Relaxed structures from a DFT study of an In dangling bond (backed by two P and one O) near the interface of Al2O3 on In-terminated InP(001)

They can include metastable forms and reference structures, such as a clean host or a free molecule. Learned potentials proposed many of the starting structures, and made any amorphous part.

A reaction's end (Al58H4In56O98P48), relaxed in r2SCAN:
264
Lattice="11.8136 0 0 0 11.8136 0 0.3338 0.4991 31.6408" pbc="T T T"
In 0.511 0.147 0.056
O 7.926 10.851 0.093
In 8.984 3.055 0.156
In 2.716 3.369 0.246
In 11.492 6.289 0.154
In 6.103 0.02 0.446
In 8.948 9.239 0.915
In 2.939 9.087 0.995
P 4.546 4.753 1.539
P 7.449 1.756 1.739
P 10.283 4.653 1.705
P 1.541 1.727 1.82
P 1.363 7.399 1.831
P 7.325 7.503 1.767
P 10.67 10.786 1.867
P 4.553 10.641 2.039
In 5.917 3.272 3.145
In 9.002 0.305 3.231
In 11.822 3.207 3.194
In 3.079 6.071 3.209
In 8.85 6.103 3.258
In 0.066 9.105 3.312
In 2.981 0.344 3.382
In 5.983 8.998 3.373
P 4.549 1.787 4.745
P 1.556 4.629 4.686
P 7.388 4.648 4.745
P 10.371 7.588 4.716
P 7.514 10.574 4.691
P 10.389 1.784 4.771
P 4.429 7.585 4.781
P 1.564 10.566 4.79
In 6.01 0.234 6.173
In 11.862 0.253 6.205
In 3.014 3.196 6.22
In 8.89 3.214 6.236
In 0.085 6.132 6.167
In 5.95 6.133 6.235
In 8.938 9.092 6.207
In 3.016 9.106 6.272
P 1.54 1.714 7.689
P 7.443 1.707 7.704
P 4.476 4.665 7.71
P 10.406 4.685 7.678
P 1.522 7.611 7.696
P 7.439 7.632 7.682
P 4.522 10.596 7.688
P 10.398 10.576 7.685
In 3.02 0.242 9.165
In 8.928 0.232 9.172
In 5.964 3.192 9.172
In 11.869 3.192 9.159
In 3.005 6.145 9.171
In 8.933 6.165 9.152
In 5.972 9.104 9.172
In 11.86 9.096 9.165
P 4.483 1.726 10.647
P 10.409 1.707 10.648
P 1.511 4.69 10.641
P 7.454 4.688 10.625
P 4.501 7.603 10.64
P 1.516 10.585 10.632
P 10.402 7.618 10.658
P 7.451 10.571 10.65
In 5.994 0.269 12.108
In 2.991 3.215 12.094
In 8.941 3.22 12.093
In 5.995 6.149 12.14
In 2.973 9.064 12.063
In 8.915 9.083 12.124
In 11.865 0.228 12.157
In 11.864 6.143 12.16
P 4.471 10.545 13.47
P 1.504 1.784 13.589
P 7.469 1.774 13.569
P 10.401 4.647 13.639
P 4.487 4.66 13.581
P 1.522 7.644 13.627
P 7.5 7.587 13.645
P 10.354 10.556 13.622
In 3.037 0.248 14.901
In 3.006 6.122 15.049
In 5.993 9.173 14.966
In 8.919 0.302 15.07
In 5.945 3.18 15.072
In 11.769 9.031 15.125
In 11.842 3.19 15.182
In 8.954 6.078 15.178
P 4.636 1.472 16.445
P 4.612 7.589 16.439
P 1.417 10.743 16.365
P 7.282 10.77 16.465
P 7.428 4.574 16.642
P 1.566 4.702 16.59
P 10.405 1.646 16.667
P 10.492 7.451 16.744
In 2.973 9.121 17.448
In 8.817 9.122 17.544
In 3.035 2.928 17.651
In 6.318 6.432 17.962
In 0.326 0.415 18.187
In 8.834 2.985 18.176
O 1.482 7.955 18.35
In 6.027 0.346 18.456
In 0.477 6.161 18.463
O 7.289 8.111 18.598
O 1.491 2.024 18.776
O 7.757 1.399 19.144
O 4.418 3.308 19.15
H 9.594 4.064 19.294
O 2.644 10.154 19.303
O 8.591 10.247 19.358
O 3.326 5.975 19.662
Al 1.281 9 19.736
O 4.285 0.674 19.751
O 5.598 10.241 19.799
O 0.661 4.587 19.907
Al 7.109 9.296 19.916
Al 4.555 4.815 19.992
O 6.029 5.82 19.962
O 11.382 9.336 19.975
O 11.513 11.781 20.111
Al 1.079 2.908 20.233
Al 10.066 10.66 20.325
Al 3.943 10.839 20.319
O 11.692 6.939 20.62
Al 4.336 2.221 20.74
Al 7.915 1.411 20.956
O 11.363 2.462 20.996
O 6.204 2.168 21.12
Al 3.031 6.793 21.139
O 2.223 8.318 21.087
O 2.552 2.918 21.221
O 9.482 0.448 21.334
Al 0.39 5.485 21.394
O 7.11 8.232 21.379
Al 6.149 6.711 21.534
Al 10.921 8.332 21.488
O 4.703 4.007 21.581
O 9.527 9.545 21.604
O 8.481 3.054 21.695
Al 11.327 0.799 21.807
O 3.144 10.631 21.983
Al 10.208 3.249 22.128
Al 6.641 3.668 22.12
O 2.056 5.634 22.131
O 4.485 6.894 22.132
O 7.249 11.942 22.132
O 4.222 1.158 22.339
O 10.866 4.88 22.397
O 1.198 0.892 22.547
O 6.862 5.433 22.548
Al 3.013 4.059 22.585
O 9.813 7.38 22.62
Al 2.116 9.241 22.616
Al 8.423 8.565 22.674
O 0.295 9.054 22.666
Al 5.897 1.056 22.808
Al 8.897 11.513 23.008
Al 2.808 12.111 22.999
O 10.793 11.462 23.216
O 10.923 2.281 23.435
O 6.43 2.668 23.57
Al 10.181 6.016 23.643
O 1.556 3.709 23.758
O 2.834 8.089 23.782
O 4.093 4.726 23.872
O 8.491 9.978 23.855
Al 0.985 2.023 23.957
Al 3.765 6.545 23.974
O 7.559 7.701 24.015
Al 11.723 10.216 23.972
O 8.75 1.115 24.147
Al 7.15 6.017 24.247
O 1.742 10.326 24.227
O 8.863 5.189 24.44
O 2.737 1.209 24.545
O 6.078 0.424 24.583
O 11.66 6.352 24.584
Al 7.249 1.734 24.801
O 5.269 6.843 24.844
Al 1.119 5.09 24.861
Al 10.223 1.627 25.09
Al 2.354 8.966 25.247
Al 8.123 8.952 25.284
O 12.011 1.416 25.412
Al 4.982 4.509 25.378
O 6.715 4.75 25.413
O 2.554 5.942 25.379
O 10.948 9.558 25.405
O 6.314 9.564 25.574
O 9.397 7.586 25.746
Al 8.448 4.124 25.89
Al 11.316 7.759 25.865
O 10.144 3.31 25.963
Al 5.364 8.162 26.041
Al 3.641 1.367 26.064
O 4.572 2.927 26.129
Al 6.033 11.235 26.057
O 7.753 2.495 26.248
O 0.986 4.267 26.443
O 1.198 8.308 26.378
O 3.686 8.738 26.359
O 9.676 0.458 26.477
O 4.518 11.79 26.75
O 8.541 9.72 26.89
Al 10.22 10.515 26.878
Al 0.71 0.964 26.997
O 4.459 5.301 26.992
Al 2.575 5.072 27.131
Al 11.356 3.578 27.232
O 11.055 6.527 27.187
Al 9.291 6.639 27.227
O 6.525 7.447 27.23
O 12.022 11.162 27.235
O 2.35 1.424 27.313
O 8.611 5.042 27.428
O 6.89 12.081 27.408
Al 8.379 1.285 27.585
Al 2.557 8.07 27.743
Al 4.779 3.627 27.884
O 11.49 1.983 28.038
O 1.888 6.408 28.102
Al 5.522 6.313 28.248
Al 7.619 8.851 28.243
O 3.034 3.775 28.349
O 10.771 9.419 28.412
Al 12.046 6.123 28.549
O 4.119 7.523 28.533
Al 5.349 12.136 28.538
O 4.862 2.059 28.634
O 6.133 4.618 28.627
O 8.807 7.466 28.649
O 6.043 9.679 28.6
O 8.54 2.674 28.754
O 11.625 4.421 28.81
Al 0.374 10.354 28.768
Al 3.028 1.921 28.948
Al 7.868 4.258 28.904
O 1.968 9.511 28.851
O 9.185 12.116 29.021
O 3.65 11.941 29.345
Al 10.63 1.214 29.417
Al 5.139 8.545 29.555
Al 9.977 8.392 29.67
O 11.439 7.106 29.797
O 8.434 9.529 29.756
O 6.1 7.091 29.913
O 11.761 11.697 29.898
Al 2.99 10.493 29.968
Al 8.026 11.199 29.985
O 6.417 11.992 30.028
O 1.679 2.14 30.128
Al 0.525 3.492 30.168
H 6.102 2.675 30.416
O 8.146 4.863 30.602
O 10.878 2.478 30.726
H 4.093 3.105 30.744
O 4.144 9.362 30.705
H 6.453 3.005 30.987
O 1.22 4.755 31.189
O 10.358 8.444 31.422
O 2.094 10.831 31.435
In 6.813 6.239 31.63

A reaction's end (Al58H4In56O98P48), relaxed in HSE06:
264
Lattice="11.8136 0 0 0 11.8136 0 0.3338 0.4991 31.6408" pbc="T T T"
In 6.413 5.704 0.01
In 0.506 0.124 0.074
O 7.865 10.813 0.103
In 8.972 3.06 0.158
In 2.726 3.308 0.246
In 11.478 6.309 0.182
In 6.069 0.024 0.436
In 8.91 9.217 0.908
In 2.929 9.087 0.976
P 4.516 4.723 1.584
P 7.413 1.764 1.711
P 10.278 4.647 1.708
P 1.529 1.698 1.832
P 7.305 7.473 1.776
P 1.35 7.423 1.856
P 10.632 10.765 1.866
P 4.542 10.628 2.04
In 8.964 0.299 3.213
In 11.814 3.194 3.191
In 5.903 3.258 3.165
In 3.057 6.072 3.223
In 8.838 6.088 3.264
In 0.039 9.111 3.33
In 2.972 0.322 3.39
In 5.97 8.985 3.369
P 1.536 4.622 4.69
P 10.353 7.58 4.723
P 7.493 10.567 4.69
P 4.532 1.771 4.754
P 10.364 1.772 4.755
P 7.379 4.636 4.753
P 4.417 7.581 4.787
P 1.546 10.561 4.803
In 5.994 0.223 6.18
In 11.839 0.253 6.202
In 2.999 3.19 6.22
In 8.882 3.201 6.237
In 0.067 6.124 6.171
In 5.938 6.125 6.235
In 8.919 9.088 6.206
In 3 9.096 6.275
P 1.522 1.71 7.687
P 7.431 1.697 7.704
P 4.463 4.658 7.709
P 10.392 4.674 7.68
P 1.508 7.601 7.698
P 7.425 7.626 7.683
P 4.505 10.586 7.691
P 10.382 10.571 7.684
In 8.919 6.157 9.149
In 3.004 0.236 9.159
In 8.916 0.226 9.172
In 5.952 3.185 9.168
In 11.857 3.188 9.16
In 2.994 6.137 9.171
In 5.958 9.097 9.172
In 11.848 9.092 9.16
P 4.47 1.719 10.64
P 10.396 1.703 10.645
P 1.502 4.683 10.641
P 7.441 4.68 10.623
P 4.488 7.598 10.64
P 1.505 10.579 10.629
P 7.438 10.565 10.648
P 10.39 7.613 10.651
In 11.857 0.226 12.15
In 5.979 0.264 12.1
In 2.983 3.206 12.091
In 8.928 3.213 12.089
In 5.983 6.144 12.134
In 2.964 9.063 12.062
In 8.905 9.077 12.117
In 11.856 6.143 12.151
P 4.459 10.546 13.471
P 1.498 1.776 13.587
P 7.455 1.766 13.563
P 10.391 4.648 13.626
P 4.479 4.653 13.575
P 1.513 7.64 13.623
P 7.487 7.585 13.637
P 10.346 10.553 13.609
In 3.03 0.246 14.909
In 3 6.115 15.039
In 5.981 9.17 14.959
In 8.907 0.29 15.055
In 5.937 3.177 15.065
In 11.764 9.038 15.113
In 11.836 3.196 15.163
In 8.949 6.079 15.164
P 4.631 1.475 16.448
P 4.601 7.586 16.429
P 1.407 10.743 16.371
P 7.275 10.762 16.459
P 10.39 1.654 16.637
P 7.42 4.58 16.628
P 1.563 4.695 16.584
P 10.488 7.454 16.725
In 2.955 9.109 17.438
In 8.802 9.107 17.531
In 3.033 2.928 17.657
In 6.306 6.43 17.96
In 0.301 0.446 18.163
In 8.813 2.973 18.153
O 1.478 7.945 18.355
In 6.031 0.339 18.453
In 0.478 6.156 18.456
O 7.28 8.103 18.59
O 1.485 2.03 18.774
O 7.747 1.396 19.143
O 4.406 3.305 19.159
H 9.576 4.034 19.28
O 2.68 10.122 19.299
O 8.612 10.218 19.346
O 3.33 5.968 19.676
Al 1.302 8.99 19.743
O 4.304 0.667 19.753
O 5.625 10.247 19.804
O 0.656 4.584 19.904
Al 7.123 9.284 19.913
Al 4.553 4.807 20.005
O 6.025 5.814 19.956
O 11.416 9.341 20.003
O 11.497 11.788 20.076
Al 1.086 2.909 20.238
Al 10.078 10.642 20.322
Al 3.962 10.831 20.318
O 11.691 6.931 20.616
Al 4.346 2.217 20.746
Al 7.924 1.409 20.956
O 11.376 2.456 21.009
O 6.214 2.17 21.125
O 2.234 8.31 21.095
O 2.558 2.917 21.228
Al 3.036 6.783 21.15
O 9.488 0.435 21.329
Al 0.39 5.481 21.391
O 7.119 8.216 21.376
Al 6.155 6.698 21.529
Al 10.937 8.324 21.494
O 4.709 3.999 21.59
O 9.533 9.521 21.592
O 8.495 3.047 21.695
Al 11.336 0.784 21.788
O 3.147 10.634 21.977
Al 10.219 3.241 22.136
Al 6.655 3.66 22.125
O 2.054 5.627 22.133
O 4.495 6.885 22.134
O 7.266 11.952 22.142
O 4.237 1.151 22.341
O 10.872 4.875 22.4
O 1.201 0.89 22.546
O 6.874 5.426 22.546
Al 3.016 4.06 22.592
O 9.827 7.372 22.629
Al 2.124 9.241 22.616
Al 8.434 8.552 22.671
O 0.307 9.036 22.677
Al 5.911 1.059 22.813
Al 8.913 11.511 23.006
Al 2.814 12.117 22.994
O 10.809 11.446 23.191
O 10.928 2.289 23.453
O 6.454 2.661 23.57
Al 10.193 6.011 23.651
O 1.566 3.706 23.768
O 2.847 8.086 23.774
O 8.505 9.968 23.845
O 4.098 4.735 23.873
Al 0.981 2.022 23.953
Al 3.777 6.548 23.974
O 7.568 7.697 24.02
Al 11.733 10.208 23.967
O 8.778 1.098 24.159
Al 7.171 6.009 24.245
O 1.75 10.318 24.219
O 8.873 5.189 24.45
O 2.741 1.208 24.543
O 6.099 0.425 24.587
O 11.667 6.343 24.598
Al 7.276 1.727 24.796
Al 1.133 5.09 24.867
O 5.271 6.84 24.859
Al 10.23 1.644 25.112
Al 2.362 8.96 25.234
Al 8.138 8.953 25.283
O 12.015 1.424 25.417
Al 4.983 4.544 25.388
O 6.722 4.755 25.415
O 2.566 5.943 25.384
O 10.963 9.562 25.41
O 6.328 9.571 25.588
O 9.411 7.586 25.753
Al 8.455 4.131 25.906
Al 11.324 7.759 25.871
O 10.157 3.325 25.987
Al 5.376 8.166 26.049
Al 3.644 1.391 26.062
O 4.558 2.96 26.133
Al 6.042 11.246 26.064
O 7.777 2.495 26.236
O 3.695 8.755 26.343
O 1.211 8.309 26.37
O 9.69 0.47 26.501
O 0.996 4.284 26.455
O 4.533 11.822 26.748
O 8.564 9.724 26.885
Al 10.238 10.521 26.882
Al 0.711 0.979 27.002
O 4.462 5.322 27.007
Al 2.58 5.088 27.139
Al 11.373 3.594 27.249
O 11.065 6.541 27.206
Al 9.3 6.646 27.237
O 6.54 7.457 27.238
O 12.028 11.177 27.243
O 2.351 1.438 27.309
O 8.608 5.055 27.443
O 6.898 12.093 27.413
Al 8.386 1.296 27.596
Al 2.569 8.093 27.729
Al 4.772 3.648 27.892
O 11.505 1.998 28.052
O 1.903 6.431 28.112
Al 7.648 8.864 28.245
Al 5.534 6.329 28.253
O 3.034 3.798 28.365
O 10.794 9.427 28.418
O 4.139 7.56 28.508
Al 5.356 12.184 28.537
O 4.85 2.085 28.634
O 6.125 4.63 28.635
Al 12.062 6.137 28.564
O 6.087 9.683 28.629
O 8.824 7.478 28.658
O 8.525 2.688 28.751
O 11.652 4.433 28.826
O 1.981 9.531 28.84
Al 0.387 10.37 28.773
Al 3.031 1.928 28.939
Al 7.849 4.261 28.913
O 9.181 12.14 29.048
O 3.663 11.954 29.331
Al 10.637 1.222 29.423
Al 5.158 8.556 29.556
Al 9.994 8.405 29.674
O 8.468 9.55 29.747
O 11.466 7.113 29.822
O 6.08 7.083 29.932
O 11.77 11.711 29.904
Al 3.007 10.507 29.955
Al 8.011 11.207 29.985
O 6.418 12.038 30.025
O 1.706 2.145 30.143
Al 0.535 3.483 30.184
H 3.157 6.601 30.458
O 8.081 4.825 30.629
O 10.87 2.488 30.726
O 4.158 9.382 30.697
H 4.238 3.055 30.85
O 1.233 4.703 31.235
H 3.208 6.637 31.203
O 10.347 8.439 31.429
O 2.101 10.833 31.416

A reaction's end (Al58H4In56O98P48), relaxed in HSE06:
264
Lattice="11.8136 0 0 0 11.8136 0 0.3338 0.4991 31.6408" pbc="T T T"
In 6.424 5.719 0.018
In 0.53 0.152 0.071
H 3.945 0.938 0.128
O 7.938 10.825 0.09
In 8.969 3.061 0.162
In 2.695 3.536 0.232
In 11.465 6.294 0.159
In 6.124 11.777 0.481
In 8.957 9.231 0.926
In 2.944 9.082 0.987
P 4.555 4.774 1.641
P 7.428 1.755 1.728
P 10.276 4.649 1.717
P 1.601 1.772 1.772
P 1.364 7.405 1.842
P 7.338 7.491 1.783
P 10.675 10.788 1.876
P 4.573 10.59 2.075
In 8.995 0.309 3.226
In 11.844 3.204 3.179
In 5.931 3.264 3.186
In 3.072 6.102 3.264
In 8.855 6.096 3.276
In 0.072 9.109 3.323
In 3.002 0.35 3.364
In 6 8.965 3.405
P 1.55 4.629 4.7
P 10.377 7.591 4.726
P 7.519 10.574 4.701
P 4.55 1.778 4.761
P 10.401 1.783 4.755
P 7.404 4.645 4.77
P 4.439 7.59 4.828
P 1.575 10.582 4.782
In 6.016 0.228 6.185
In 11.865 0.255 6.201
In 3.013 3.195 6.226
In 8.913 3.208 6.241
In 0.084 6.133 6.18
In 8.944 9.094 6.215
In 5.958 6.121 6.259
In 3.017 9.125 6.282
P 1.538 1.713 7.693
P 7.454 1.706 7.705
P 4.476 4.657 7.721
P 10.412 4.684 7.69
P 1.526 7.618 7.699
P 7.446 7.633 7.691
P 4.526 10.601 7.703
P 10.405 10.58 7.688
In 3.019 0.245 9.17
In 8.933 0.231 9.175
In 5.97 3.186 9.174
In 11.874 3.192 9.166
In 3.006 6.147 9.173
In 8.935 6.162 9.159
In 5.974 9.102 9.177
In 11.863 9.098 9.167
P 4.485 1.726 10.649
P 10.41 1.709 10.65
P 1.516 4.691 10.644
P 7.454 4.685 10.628
P 4.501 7.604 10.643
P 1.518 10.585 10.635
P 10.404 7.62 10.657
P 7.453 10.572 10.651
In 5.991 0.266 12.106
In 2.994 3.213 12.095
In 8.939 3.217 12.094
In 5.993 6.148 12.138
In 2.974 9.066 12.066
In 8.915 9.082 12.122
In 11.867 0.23 12.155
In 11.867 6.147 12.155
P 4.468 10.549 13.473
P 1.507 1.781 13.59
P 7.464 1.771 13.566
P 4.488 4.659 13.579
P 10.4 4.652 13.629
P 1.522 7.644 13.626
P 7.495 7.59 13.64
P 10.355 10.557 13.613
In 3.035 0.248 14.91
In 3.006 6.119 15.042
In 5.986 9.17 14.962
In 8.912 0.292 15.058
In 5.944 3.18 15.068
In 11.77 9.04 15.116
In 11.841 3.198 15.166
In 8.955 6.082 15.167
P 4.635 1.479 16.448
P 4.604 7.588 16.433
P 1.412 10.746 16.372
P 7.278 10.764 16.459
P 10.393 1.657 16.639
P 7.426 4.582 16.629
P 1.566 4.698 16.585
P 10.493 7.456 16.727
In 2.955 9.109 17.444
In 8.803 9.107 17.531
In 3.031 2.928 17.656
In 6.307 6.427 17.961
In 0.3 0.443 18.164
In 8.814 2.973 18.156
O 1.476 7.947 18.357
In 6.028 0.338 18.452
In 0.482 6.155 18.459
O 7.279 8.102 18.587
O 1.482 2.03 18.772
O 7.742 1.397 19.141
O 4.402 3.306 19.159
H 9.575 4.035 19.283
O 2.673 10.123 19.302
O 8.605 10.218 19.345
O 3.317 5.966 19.679
Al 1.296 8.989 19.746
O 4.298 0.666 19.75
O 5.618 10.245 19.799
O 0.651 4.583 19.905
Al 7.116 9.282 19.909
Al 4.543 4.808 20.007
O 6.015 5.816 19.955
O 11.407 9.34 20.002
O 11.488 11.787 20.075
Al 1.081 2.907 20.236
Al 10.07 10.642 20.32
Al 3.956 10.831 20.319
O 11.688 6.93 20.616
Al 4.34 2.216 20.743
Al 7.915 1.409 20.955
O 11.367 2.455 21.001
O 6.206 2.17 21.123
O 2.228 8.309 21.099
O 2.552 2.913 21.225
Al 3.026 6.781 21.155
O 9.479 0.435 21.327
Al 0.381 5.479 21.392
O 7.108 8.215 21.371
Al 6.146 6.697 21.531
Al 10.928 8.323 21.492
O 4.7 3.998 21.591
O 9.524 9.524 21.591
O 8.485 3.046 21.693
Al 11.324 0.784 21.788
O 3.14 10.63 21.978
Al 10.209 3.239 22.127
Al 6.646 3.657 22.126
O 2.045 5.623 22.137
O 4.485 6.876 22.136
O 7.255 11.948 22.137
O 4.232 1.147 22.336
O 10.861 4.872 22.397
O 1.192 0.886 22.538
O 6.862 5.423 22.546
Al 3.009 4.054 22.591
O 9.812 7.37 22.618
Al 2.117 9.238 22.622
Al 8.422 8.552 22.667
O 0.298 9.034 22.676
Al 5.904 1.052 22.814
Al 8.902 11.506 23.001
Al 2.806 12.116 22.983
O 10.799 11.443 23.19
O 10.916 2.281 23.44
O 6.441 2.655 23.571
Al 10.173 6.01 23.644
O 1.553 3.701 23.756
O 2.843 8.082 23.778
O 8.49 9.967 23.841
Al 0.97 2.018 23.944
O 4.09 4.719 23.882
Al 3.77 6.539 23.979
O 7.555 7.696 24.012
Al 11.722 10.204 23.968
O 8.762 1.096 24.151
Al 7.147 6.012 24.247
O 1.738 10.308 24.225
O 8.858 5.19 24.449
O 2.734 1.204 24.532
O 6.091 0.417 24.592
O 11.649 6.349 24.584
Al 7.263 1.722 24.797
Al 1.112 5.091 24.845
O 5.268 6.842 24.853
Al 10.215 1.635 25.1
Al 2.349 8.948 25.241
Al 8.121 8.951 25.278
O 12 1.412 25.401
Al 4.979 4.507 25.391
O 6.711 4.746 25.411
O 2.546 5.94 25.369
O 10.944 9.557 25.406
O 6.312 9.565 25.59
O 9.389 7.587 25.749
Al 8.442 4.126 25.901
Al 11.306 7.756 25.864
Al 3.639 1.369 26.05
O 10.139 3.313 25.975
O 4.574 2.923 26.143
Al 5.361 8.16 26.051
Al 6.038 11.24 26.077
O 7.763 2.489 26.238
O 0.967 4.281 26.426
O 1.192 8.303 26.373
O 3.678 8.735 26.356
O 9.676 0.465 26.492
O 4.53 11.817 26.756
O 8.541 9.724 26.882
Al 10.218 10.516 26.88
Al 0.69 0.963 26.983
O 4.444 5.303 26.996
Al 2.555 5.079 27.111
Al 11.359 3.586 27.231
O 11.043 6.536 27.191
Al 9.279 6.642 27.23
O 6.513 7.444 27.244
O 12.01 11.165 27.236
O 2.334 1.403 27.284
O 8.596 5.047 27.439
O 6.888 12.092 27.432
Al 8.38 1.295 27.596
Al 2.55 8.072 27.74
Al 4.749 3.632 27.898
O 11.502 1.993 28.041
O 1.879 6.412 28.097
Al 7.62 8.859 28.24
O 2.989 3.757 28.287
Al 5.505 6.312 28.257
O 10.77 9.434 28.42
O 4.109 7.529 28.531
O 6.111 4.618 28.625
Al 12.038 6.133 28.551
O 6.05 9.668 28.615
Al 5.345 12.172 28.56
O 4.822 2.083 28.694
O 8.801 7.474 28.651
O 8.51 2.682 28.755
O 11.631 4.428 28.805
Al 0.372 10.366 28.769
Al 2.991 1.918 28.901
Al 7.836 4.257 28.911
O 1.956 9.514 28.854
O 9.193 12.138 29.04
O 3.634 11.931 29.311
Al 10.645 1.223 29.422
Al 5.135 8.539 29.555
Al 9.973 8.402 29.666
O 8.441 9.543 29.738
O 11.428 7.109 29.801
O 6.065 7.072 29.939
O 11.791 11.72 29.901
Al 2.989 10.492 29.96
Al 8.026 11.208 29.98
O 6.42 12.005 30.05
O 1.723 2.19 30.151
Al 0.523 3.51 30.174
H 4.11 3.809 30.553
O 8.073 4.822 30.631
O 10.877 2.496 30.721
O 4.135 9.357 30.7
H 4.601 1.845 31.223
O 1.15 4.801 31.203
O 10.351 8.449 31.418
O 2.123 10.853 31.441
